Simulation summary

* Ti3Ta (space group I4/mmm): WC calculated energy band gap 0.00 eV [experiment: Ti3Ta (phase not stated): band gap = 0 eV (a metal, no gap)]
* TaAl2C2 (space group C2/c): WC D(E) averaged from about 0.2 eV below to about 0.2 eV above EF 0.257 states/eV per atom